Calculated properties

H interstitial near the interface of SiO2 and Si0.75Ge0.25(001) strained to Si, on the a-SiO2 side, 0.9 Å from interface 2, bonds: 1 O at charge +1, 1 Si at charge -1 by HSE06 (remark: one site in one model; its rebonding leaves an atom further out short of a bond; this method missed its lab check) -> isotropic 29Si hyperfine parameter at the most spin-polarized atom in charge state 0 -225.2 MHz